DFT results

At the r2SCAN-D4//PBE0-D3(BJ) level, the gas-phase reaction Co(CO)2(NO)(N2) → Co(CO)2(NO) + N2 (remark: this method missed its lab check; the functionals disagree widely; the program warned about an electronic state) shows a bond dissociation energy at 298 K (as an enthalpy) of 88.9 kJ mol⁻¹.

According to ωB97M-V//ωB97X-D3(BJ), gaseous GaMe3(AsH3) (name: (arsine)trimethylgallium) has a C(2p) character of the hole left by vertical ionisation of 75 %, a Ga(4p) character of the hole left by vertical ionisation of 11 %, a H(1s) character of the hole left by vertical ionisation of 7 %, a C(2s) character of the hole left by vertical ionisation of 4 % and a root-mean-square orbital radius r_rms of the electron removed by vertical ionization of 1.9 Å.

At the hybrid DFT (HSE06) level, •Si≡(Ge,O,Si) dangling bond near the interface of the HfO₂/SiO₂/Si₀.₅Ge₀.₅(001) stack with the Si₀.₅Ge₀.₅ strained to Si (0.4 Å into the Si0.5Ge0.5 from interface 4, the lower (001) face of Si0.5Ge0.5 against SiO2, total charge +1, reaction: Si-H + H on an anion → bare Si + H2) (remark: one path at one site in one model; this method missed its lab check) shows an energy of the transition state measured from the separated neutral dangling bond, H₂ gas molecule and hole at the top of the Si₀.₅Ge₀.₅ valence band of 0.71 eV and a final-state energy EFS measured from the separated neutral dangling bond, gas-phase H₂ and hole at the top of the Si₀.₅Ge₀.₅ valence band of 0.04 eV.

At the HSE06 (partly with r2SCAN force constants) + T-matrix and Boltzmann transport level, Pt incorporated on the C sublattice (Pt_{C}) in 4H-SiC (4H polytype, quasi-cubic C site, charge q = 0, defect density 1 × 10²⁰ cm⁻³) (remark: the same calculation in r2SCAN missed its lab check; from a small supercell, whose images affect the defect strongly) shows an in-plane (⊥ c) lattice thermal conductivity at 300 K of 119 W/m·K and a phonon thermal conductivity parallel to the c-axis at T = 300 K of 109 W/m·K.

At the r2SCAN+rVV10 level, a substrate-free ZrO₂ film with a thickness of 6 cation layers, cut parallel to the (100) plane of the polar Pca21 crystal (26 Å² surface cell with 1 × (3 O removed, 2 N substituted in) on each side, polar along [001]) (remark: the same calculation in HSE06 missed its lab check; the k-mesh can miss a band edge) shows an ionisation energy I from bulk Ev at the face with higher E_vac of 7.57 eV and an ionisation energy I from bulk Ev at the face with lower E_vac of 7.53 eV.

According to PBEsol ΔSCF on r2SCAN+rVV10 geometries, a surface Zn atom (bonded to 3 O, and to O of the adsorbate; 1.5 Å below the adsorbate-free surface's top heavy atom) beside intact adsorbed CO2 on bare amorphous InGaZnO₄ substrate (adsorbed at a surface density of 0.86 × 10¹⁴ per cm²) (remark: its lab check passed, but had no case like this; one small patch, and a learned potential made the glass; its calibration, in a metal, may not carry over; a bond of the surface opens) has a BE(Zn 2p3/2) relative to E_vac of the surface prior to adsorption (single-line experimental calibration) of 1027.33 eV.

According to one-shot HSE06 on r2SCAN+rVV10 orbitals and geometries, a freestanding (1̄11)-oriented monoclinic HfO₂ (P21/c) thin film with a thickness of 6 cation layers (bare, doped with 1 La for Hf and 1 interstitial H per 44 Å² cell, dopants in the outermost cation layer) (remark: not checked against measurements) has an energy of solution of hexagonal La₂O₃ with uptake of H₂O and formation of monoclinic HfO₂ of -1.822 eV per La.

According to DFT (r2SCAN), the Si vacancy on Pd/Si-terminated Fe2P-type Pd2Si(0001) (ideal cut, lowest-energy termination) (remark: not checked against measurements; the crystal distorts easily, so it may depend on the cell) has a TS imaginary frequency (magnitude) of 2.6 THz.

According to r2SCAN+rVV10, a substrate-free Hf₀.₅Zr₀.₅O₂ film with a thickness of 8 cation layers, cut parallel to the (011) plane of the polar Pca21 crystal (polarization along c, Hf and Zr on alternating planes, (1×2) surface cell of 75 Å² with 3 extra F⁻ on the positive side and 3 F on O sites on the negative side) (remark: not checked against measurements) has a ⟨q_Bader⟩ of cations in cation layer 1 (numbered from the surface that P points to) of 2.63 e, a ⟨q_Bader⟩ of cations in cation layer 2 (numbered from the surface that P points to) of 2.67 e, a ⟨q_Bader⟩ of cations in cation layer 3 (numbered from the surface that P points to) of 2.66 e, a ⟨q_Bader⟩ of cations in cation layer 4 (numbered from the surface that P points to) of 2.67 e, a ⟨q_Bader⟩ of cations in cation layer 5 (numbered from the surface that P points to) of 2.67 e and a ⟨q_Bader⟩ of cations in cation layer 6 (numbered from the surface that P points to) of 2.66 e.

At the scalar-relativistic Hartree-Fock level, an isolated pair of neutral Ag and La atoms (lowest electronic state found, relative to the separate atoms) (remark: not checked against measurements) shows an E_int at R = 0.35 Å of 9581.9 eV, an E_int at R = 0.4 Å of 6684.3 eV, an E_int at R = 0.45 Å of 4817.2 eV, an E_int at R = 0.5 Å of 3550.0 eV, an E_int at R = 0.6 Å of 1981.7 eV and an E_int at R = 0.7 Å of 1159.7 eV.

According to DFT (r2SCAN), an unsupported 1.78-nm-thick nanosheet with (110) faces, made of Mo (Im3̄m, #229) (8 layers of atoms, upper face decorated with ordered nitrogen adatoms at an areal density of 7.1 nm⁻²) (remark: this method missed its lab check on elements' work functions) has an electron work function W, mean of the top and bottom sides of 5.06 eV.

At the RPBE at r2SCAN's lattice level, a H–vacancy defect pair (Hᵢ–V_{Hf}) in polar orthorhombic HfO₂ (Pca2₁, #29) (charge -3, C1 symmetry, local vibrational mode: the 2nd highest of 2, a bend or wag of H across its bond to O) shows an ω_harm of 853 cm^-1.

At the PBE0-D3(BJ)//ωB97X-D3(BJ) level, the reaction MoOCl(NH₂)(g) + e⁻ → MoO(NH₂)⁻(g) + Cl(g) (remark: not checked against measurements; a ground state's spin is unsure) shows a 0 K thermochemical limit for the reaction of 3.69 eV.

According to transition-state theory on optB88-vdW//r2SCAN+rVV10, the reaction Mo(C6H6)2 → C12H11Mo* + H* (by C-H scission, on the surface's metal atoms) at a full inhibitor layer of aniline (bound by aniline → C6H6N* + ½ H2; 4.5 per nm²), less one molecule per cell, on bare (100) face of TiN (lateral cell area 1.78 nm², under 10 Pa of gas) (remark: not checked against measurements; other bonds change too; with estimated vibrations) has an activation energy of the reaction from the adsorbed state, from the local Arrhenius slope at 250 °C of 1.02 eV and a lg(k/s⁻¹) for the reaction starting from the adsorbed state, 250 °C of 2.9.

At the detailed balance with unit sticking on optB88-vdW//rev-vdW-DF2 level, surface-bound SiCl₃CH₃ on silicon-terminated tetragonal WSi₂(112) (remark: the same calculation in rev-vdW-DF2 missed its lab check on binding energies) shows a log10 k_des(200 °C) in s⁻¹ of 10.9, a log10 k_des(300 °C) in s⁻¹ of 11.7 and a log10 k_des(400 °C) in s⁻¹ of 12.3.

At the PBEsol on rescaled r2SCAN geometries level, an unsupported 1.95-nm-thick nanosheet with (100) faces, made of IrAl (Pm3̄m, #221) (atomic layers: 13, termination: Al on both faces) (remark: the relaxation wasn't fully converged) shows a maximum magnetic moment per atomic site of 0.11 Bohr magnetons, a min. on-site moment μ_min (negative if antiparallel to μ_max) of 0.00 Bohr magnetons and a Σμ_i over all atoms in the 13-atom cell of 0.48 Bohr magnetons.

At the DFT (r2SCAN) level, the Ru vacancy at the unstable stacking fault for 1/3[1̄21̄0](101̄0) slip in Ru (P6₃/mmc, #194) (remark: not checked against measurements) shows an E_seg at the site nearest the fault plane, negative for binding of -0.400 eV and a segregation energy at the lowest-energy site near the fault (negative = bound) of -0.548 eV.

According to rev-vdW-DF2, the band of the N-H stretch of weakly hydrogen-bonded NH bonded to two Si (one mode per cell) at the reacting site after the step N-H* + SiMe3(NMe2) → N-SiMe3* + HNMe2 on α-cristobalite SiO₂(101) surface with 4.9 NH₂/nm² (cell area 1.6 nm²) (remark: such values missed their lab check in r2SCAN+rVV10; one of several forms of this termination; the product may have lower forms) has a harmonic vibrational wavenumber ν̃ of 3280 cm^-1.

According to a collision-limit estimate on CCSD(T)//PBE0-D3(BJ), the gas-phase reaction MoCl3(NH2)2 → MoCl3(NH2) + NH2 (remark: not checked against measurements) has a log₁₀ of the upper-bound high-pressure-limit rate coefficient in s⁻¹ at 200 °C of -7.6, a log₁₀ of the upper-bound high-pressure-limit rate coefficient in s⁻¹ at 300 °C of -2.9 and a log₁₀ of the upper-bound high-pressure-limit rate coefficient in s⁻¹ at 400 °C of 0.4.

At the HISS level, interstitial H near the interface of SiO₂ on Si₀.₅Ge₀.₅(001) strained to Si (5.6 Å into the amorphous SiO2 from interface 1, bonded to 1 O at charge +1, bonded to 1 Si at charge -1, Fermi level at the VBM of Si0.5Ge0.5, against H2 molecules) (remark: one site in one model; not checked against measurements) shows a defect formation energy in charge state +1 of 1.28 eV and a defect formation energy in charge state 0 of 2.44 eV.

According to RPBE on r2SCAN+rVV10 geometries, tetragonal (P4mm) PbTiO₃(001) sandwiched between short-circuited Rh(001) electrodes (17 cation planes thick, ending in PbO, fcc Rh strained to fit the film, abrupt single-domain model) (remark: the same calculation in HSE06 missed its lab check) has an electron Schottky barrier height with polarization pointing away from the interface of 0.89 eV, an electron injection barrier at the electrode to which the polarization points of 0.65 eV, a hole injection barrier at the electrode from which the polarization points away of 0.90 eV and a φBp at the interface where P points from the film into the electrode of 1.13 eV.

At the rev-vdW-DF2 level, the dissociation of adsorbed MoOBr₃ into adsorbed MoOBr₂ and Br on Mo/Si-terminated tetragonal MoSi₂(110) shows a breaking Mo-Br bond distance at the TS of 3.59 Å, a magnitude of the imaginary vibrational wavenumber at the saddle point, slab kept rigid of 21 cm^-1, a net Bader charge on the adsorbate in the activated complex of -1.33 e and a zero-point energy correction to the forward activation energy of -0.01 eV.

At the LAK on r2SCAN geometries level, an H atom (neighbours Zn at 1.69 Å (which has 3 O), In at 2.10 Å (4 O); nearest O at 2.75 and 2.83 Å) at an O vacancy holding one H (charge 0; as H on metal; the missing O was bonded to 2 In, 1 Ga and 1 Zn; nearest metals Zn at 2.1 Å, In at 2.2 Å, In at 2.2 Å, Ga at 2.2 Å and Zn at 3.4 Å) in amorphous oxide with a metal composition of In:Ga:Zn = 2:1:3 (remark: a learned potential made the glass; this form is never the stable one in HSE06) shows a site-projected s spin magnetisation (PAW sphere) of 0.031 electrons.

According to PBEsol ΔSCF on r2SCAN+rVV10 geometries, a C atom (in C2H6N; bonded to 3 H and N; one of 2 alike) of the adsorbed product of the step SiMe3(NMe2) → SiMe3* + NMe2* on bare (101̄0) face of GaN (adsorbed at a surface density of 1.01 × 10¹⁴ per cm²) (remark: its lab check passed, but had no case like this; the product may have lower forms) has a BE(C 1s) relative to E_vac of the surface prior to adsorption (single-line experimental calibration) of 289.86 eV.